| crystal | space group | case | method | volume [Å³ per atom] |
|---|---|---|---|---|
| Ge1 Si2 | Cm, no. 8 | uniaxially strained by +2% along [010] | PET-OMAD-S (machine-learned potential) | 21.0 |
| N5 Nb3 Zr2 | R-3m, no. 166 | - | LDA | 10.8 |